According to r²SCAN+rVV10, BaPdSb [P63/mmc] has a mean Bader charge on barium atoms of 1.32 e, a mean Bader charge on palladium atoms of -0.72 e and a mean Bader charge on antimony atoms of -0.60 e.